Formula; Case; Method; Remark; Energy relative to the AbBcA BcCaB stacking [meV per unit cell]; Interlayer spacing d (between the facing atomic planes) [angstrom]; Electrostatic potential of the top vacuum region relative to the bottom one [mV]
a bilayer of α-In2Se3-type Al2Te3 (fourfold side down) in AbBcA AbBcA stacking; sites lettered from the bottom, anions in capitals; r²SCAN+rVV10; "not checked against measurements; rough, as the gap is nearly or fully closed"; 85.79; 4.312; -2515.2